Calculated properties

Q: What does evGW0@PBEsol give for trigonal SrSbAsO6 (P-31m)?
A: The calculated band gap E_g is 5.5 eV.

Task: estimate the DFT-r2SCAN result for orthorhombic calcium titanate (Amm2).
Answer: average electron effective mass 0.72 m0